Simulation summary

Task: estimate the DFT-LDA result for CaTl2Te4 [Cccm] (on the lattice of CaIn2Te4).
Answer: density of states within about 0.4 eV of the Fermi level 0.254 states/eV per atom